Calculated properties

At the rev-vdW-DF2 level, the band of the up-and-down vibration of H bonded to three Ru (one mode per cell) at the reacting site after the step RuCp2 → C10H9Ru* + H* (RuCp2 dissociates at a C-H bond of a ring) on pristine Ru(0001) (1.0 nm² cell) (remark: such values missed their lab check in r2SCAN+rVV10; the product may have lower forms) shows a harmonic frequency of 1149 cm⁻¹. At the ωB97M-V//r2SCAN+rVV10 level, the ligand transfer O* + POCl3 → O-POCl2* + Cl*, which hands Cl to a top In atom (originally bonded to 5 O) on clean In2O3(111), bixbyite (D5_3) structure (1.78 nm² cell) (remark: not checked against measurements) shows an energy of adsorption before the reaction step (negative if bound) of -1.14 eV. According to r2SCAN+rVV10, the band of the torsion of OH bonded to Ga (one mode per cell) at the reacting site before the step O-ZrCl3* + H2O → O-ZrCl2(OH)* + HCl (earlier: ZrCl4 binds at O-H and loses Cl as HCl) on OH-terminated amorphous InGaZnO4 (6.9 OH nm⁻²) (1.2 nm² cell) (remark: not checked against measurements; one small patch, and a learned potential made the glass; other bonds also changed, which the equation doesn't show) has an I_IR per cell (E ⊥ surface) of 15 km/mol. According to LAK on r2SCAN geometries, an O atom (bonded to 3 Ga at 1.85 to 2.03 Å) in am-Ga2O3 (defect-free, quenched sample 6) (remark: such values missed their lab check; a learned potential made the glass) has a ¹⁷O quadrupolar coupling constant C_Q of 3.55 MHz. At the r2SCAN-D4//ωB97X-D3(BJ) level, the gas-phase ion-pair formation e⁻ + SbMe2(NHtBu) → SbMe2⁻ + NHtBu⁺ (rearranged) + e⁻ (remark: not checked against measurements) shows a thermodynamic threshold energy at 0 K of 6.60 eV. According to DD-RSH-CAM, Ti replacing Hf in HfZrO4 in P21, #4 (an ordered alloy) (remark: a charge may not be stable; the carriers may be the host's own; a further charge may be stable; this method missed its lab check) has a lowest thermodynamically stable charge state of -4 e. According to PBEsol, Mn/Cu(100) (single adatom) (unreacted with the surface) (remark: the same calculation in r2SCAN+rVV10 missed its lab check) has an E_b = E_slab + E_atom − E_slab+atom of 3.04 eV. According to LAK on r2SCAN geometries, a Ga atom (bonded to 4 O at 1.80 to 1.92 Å) in amorphous ternary oxide containing indium and gallium in a mole ratio of 1 to 5 (defect-free, quenched sample 8) (remark: such values missed their lab check; a learned potential made the glass) has a ⁷¹Ga C_Q of 19.2 MHz.